We ran HSE06 hybrid DFT on a Pd-on-Rh substitution (next to 1 Co and 6 La) in La₆Rh₂CoPt intermetallic (space group R3, #146) (on 1 of 8 sublattice sites) and found that its near-Fermi-level density of states (DOS, window half-width ≈ 0.4 eV) is 0.580 states/eV per atom.
When an Al-on-Zn substitution (site 2 of 5) in magnesium zinc telluride (MgZn₅Te₆) (space group P3m1, #156) (on 1 of 15 sublattice sites) is calculated with TASK (remark: doubtful: the moment doesn't fit the electron count, so bands are partly filled on this k-mesh), the net μ_spin per cell is 0.553 μB and the largest local spin magnetic moment μ_spin is 0.068 μB.